Simulation summary

1. In3N6Sc2Y [P4mm], ordered, space group P4mm, 0% unlike pairs: DFT (r2SCAN) energy relative to the P4mm ordering with 40% unlike pairs -9.155 meV atom⁻¹